Simulation summary

(010)-oriented MgIn$_{2}$Sb surface (Cm), 4.1-Å-thick slab by PBE+D3(BJ) (remark: doubtful: it includes the strain energy of another functional's geometry) -> surface energy per unit area 0.68 J m⁻²
(11$\bar{2}$0)-oriented KTiSe$_{2}$ surface (R3m), 3.7-Å-thick slab by DFT-PBEsol -> surface energy per unit area 0.24 J m⁻²
(010)-oriented W$_{2}$Mo surface (Fmmm), 4.5-Å-thick slab by DFT-PBEsol -> surface energy per unit area 3.27 J m⁻²
(11$\bar{2}$0)-oriented Ga$_{2}$NAs surface (R3m), 3.6-Å-thick slab by DFT (r2SCAN) (remark: doubtful: it includes the strain energy of another functional's geometry) -> surface energy per unit area 0.21 J m⁻²
chlorargyrite (silver chloride), (001) facet, 11.2-Å-thick slab by DFT (LDA) (remark: doubtful: it includes the strain energy of another functional's geometry) -> surface energy per unit area 0.39 J m⁻²
anhydrite (calcium sulfate), (100) facet, 10.5-Å-thick slab by PBEsol+D3(BJ) (remark: doubtful: it includes the strain energy of another functional's geometry) -> surface energy per unit area 0.49 J m⁻²
(110)-oriented LiRuGa$_{2}$ surface (Fm$\bar{3}$m), 10.7-Å-thick slab by DFT-PBEsol (remark: doubtful: it includes the strain energy of another functional's geometry) -> surface energy per unit area 1.18 J m⁻²
(10$\bar{1}$0)-oriented Cu$_{2}$Al$_{3}$ surface (P$\bar{3}$m1), 10.8-Å-thick slab by DFT (LDA) -> surface energy per unit area 1.71 J m⁻²
(100)-oriented LaPd$_{2}$Ge$_{2}$ surface (I4/mmm), 8.7-Å-thick slab by DFT (r2SCAN) -> surface energy per unit area 1.26 J m⁻²
(11$\bar{2}$0)-oriented MgSnCS surface (R3m), 3.8-Å-thick slab by DFT-PBEsol -> surface energy per unit area 0.55 J m⁻²
TaNbN2 (P-6m2), (11-20) surface, 5.9 Å film by DFT-PBE -> surface energy per unit area 2.90 J m⁻²
(001)-oriented α-PbO2-type tin dioxide surface, 10.5-Å-thick slab by DFT (LDA) (remark: doubtful: it includes the strain energy of another functional's geometry) -> surface energy per unit area 1.82 J m⁻²
(100)-oriented NiAgCu$_{2}$ surface (I$\bar{4}$m2), 7.4-Å-thick slab by r2SCAN+rVV10 (remark: doubtful: it includes the strain energy of another functional's geometry) -> surface energy per unit area 1.84 J m⁻²
zinc-blende GaAs (F-43m), (110) surface, 12.2 Å film by r2SCAN+D3(BJ)+SOC (remark: doubtful: it includes the strain energy of another functional's geometry) -> surface energy per unit area 0.85 J m⁻² [expt.: surface energy 0.76 J/m² (single crystal, (110) face, double cantilever beam)]
(110)-oriented titanium surface (Fm$\bar{3}$m), 8.6-Å-thick slab by MEAM (force field) -> surface energy per unit area 2.27 J m⁻² [expt.: Ti (phase not stated): mean surface energy 1.7 J/m² (high temperature, printed temperature unit doubtful)]
(11$\bar{2}$0)-oriented CdSnTe$_{3}$ surface (R3m), 4.4-Å-thick slab by PET-OMat-S (machine-learned potential) -> surface energy per unit area 0.00 J m⁻²
(001)-oriented rock-salt indium nitride surface (Fm$\bar{3}$m), 11.8-Å-thick slab by DFT-PBE -> surface energy per unit area 0.74 J m⁻²
Ti3Cu2Al (Pmmn), (010) surface, 4.2 Å film by EAM (force field) -> surface energy per unit area 1.69 J m⁻²
Sc3In2GaN6 (C2/m), (100) surface, 4.8 Å film by DFT (r2SCAN) -> surface energy per unit area 2.23 J m⁻²
(11$\bar{2}$0)-oriented ordered Mg$_{0.5}$Zn$_{0.5}$O surface (R$\bar{3}$m), 9.1-Å-thick slab by rSCAN (remark: doubtful: it includes the strain energy of another functional's geometry) -> surface energy per unit area 2.03 J m⁻²
(100)-oriented AlNO$_{4}$ surface (I$\bar{4}$), 9.2-Å-thick slab by PBE+D3 -> surface energy per unit area -0.58 J m⁻²
CsCl (Pm-3m), (110) surface, 14.0 Å film by DFT (LDA) -> surface energy per unit area 0.24 J m⁻²
(111)-oriented platinum disulfide surface (Pa$\bar{3}$), 10.1-Å-thick slab by MACE-MPA-0 (machine-learned potential) -> surface energy per unit area 0.20 J m⁻²
(100)-oriented AgCoGaO$_{3}$ surface (Pmn2$_{1}$), 8.0-Å-thick slab by DFT-PBE -> surface energy per unit area 0.28 J m⁻²
(100)-oriented CoNiCu surface (C2/m), 6.1-Å-thick slab by DFT (LDA) (remark: doubtful: it includes the strain energy of another functional's geometry) -> surface energy per unit area 2.85 J m⁻²
(11$\bar{2}$0)-oriented MgCdZn$_{2}$S$_{4}$ surface (R3m), 9.8-Å-thick slab by vdW-DF-cx (remark: doubtful: it includes the strain energy of another functional's geometry) -> surface energy per unit area 0.65 J m⁻²
(010)-oriented K$_{4}$HfCS$_{6}$ surface (Imm2), 17.0-Å-thick slab by SevenNet-l3i5 (machine-learned potential) -> surface energy per unit area 0.21 J m⁻²
boron subarsenide (B$_{6}$As), (10$\bar{1}$1) facet, 9.7-Å-thick slab by DFT (LDA) (remark: doubtful: it includes the strain energy of another functional's geometry) -> surface energy per unit area 3.02 J m⁻²
(11$\bar{2}$0)-oriented SnGeSeTe surface (R3m), 6.3-Å-thick slab by DFT-PBEsol -> surface energy per unit area 0.44 J m⁻²
(001)-oriented manganese disulfide surface (Pa$\bar{3}$), 10.9-Å-thick slab by SevenNet-l3i5 (machine-learned potential) -> surface energy per unit area 0.73 J m⁻²
ZnIn2 (I4/mcm), (101) surface, 8.4 Å film by DFT-PBE (remark: doubtful: it includes the strain energy of another functional's geometry) -> surface energy per unit area 0.40 J m⁻²
(100)-oriented C54 titanium disilicide surface (Fddd), 7.1-Å-thick slab by DFT (LDA) (remark: doubtful: it includes the strain energy of another functional's geometry) -> surface energy per unit area 2.45 J m⁻²